When Ca on Hf's site next to a vacancy of O in monoclinic HfO2 [P21/c] (on the O site with 3 Hf neighbours at a mean 2.08 Å, net spin 0 μB at charge +2 and 1 μB at charge +1, in a metastable form at charge +1) is calculated with HISS (remark: one charge is never the lowest (negative U); this method missed its lab check), the transition level above valence band (+2/+1) is 4.52 eV and the transition level below conduction band (+2/+1) is 2.05 eV.
When Mo on Mg's site in MgZn3Se4 [P-43m] (an ordered alloy) is calculated with r2SCAN with HSE06 band edges (remark: less sure for a partly filled d or f shell; a charge may not be stable; the host's gap may be too narrow), the transition level above valence band (0/-1) is 2.58 eV and the transition level below conduction band (0/-1) is 0.06 eV.
We ran DFT-r2SCAN on a Rh substitutional on In in zinc-blende indium monophosphide (most stable configuration of each charge state) (remark: the spin is unsure) and found that its transition level above valence band (0/-1) is 0.68 eV, its pressure coefficient of the transition level's height above the valence band (0/-1) is 10 meV/GPa and its pressure coefficient of the transition level's depth below the conduction band (0/-1) is 75 meV/GPa. Experimentally, InP (F-43m) has a defect level above the valence band of 0.73 eV (for Rh, single acceptor, substitutional on cation site, hole trap, approximate, deep level transient spectroscopy).
We ran HSE06 + a hydrogenic model with r2SCAN's band mass on a Be substitutional on Ga in luzonite Ga3AlAs4 [P-43m] (alloy with ordered site occupancies) (remark: not checked against measurements) and found that its transition level above valence band (0/-1) is 0.04 eV and its transition level below conduction band (0/-1) is 1.63 eV.
We ran HISS on the complex formed by a Ge substitutional on Si and a Mg substitutional on Si in 4H-carborundum [P63mc] (hk configuration on Si sites, total magnetic moment 1 μ_B for q = -1 and 0 μ_B for q = -2) (remark: the pair isn't bound at some charges; this method missed its lab check) and found that its transition level above valence band (-1/-2) is 1.48 eV and its transition level below conduction band (-1/-2) is 2.20 eV.
We ran HISS on the complex formed by a Ti substitutional on Si and a H interstitial in β-trisilicon tetranitride [P63/m] (M_tot = 1 μ_B at q = 0, M_tot = 0 μ_B at q = -1, metastable state at q = -1) (remark: a lower electronic state was found; this method missed its lab check) and found that its transition level above valence band (0/-1) is 5.66 eV and its transition level below conduction band (0/-1) is 0.97 eV.
When an Ar interstitial in In3AlAs4 [P-43m] (alloy with ordered site occupancies) is calculated with DFT-HSE06 (remark: the carriers may be the host's own; a charge may not be stable; a lower state may be missing; spin-orbit coupling matters here, and is left out; this method missed its lab check), the transition level above valence band (+2/0) is 0.23 eV and the transition level below conduction band (+2/0) is 0.81 eV.
When a Pb substitutional on Al in InAl7N8 [Cm] (alloy with ordered site occupancy, 2a crystallographic site with 4 adjacent nitrogen atoms, 1.91 Å away on average) is calculated with DD-RSH-CAM (remark: spin-orbit coupling matters here, and is left out; a charge may not be stable; this method missed its lab check), the transition level above valence band (+1/0) is 3.58 eV, the transition level below conduction band (+1/0) is 1.63 eV, the transition level above valence band (0/-1) is 3.82 eV and the transition level below conduction band (0/-1) is 1.40 eV.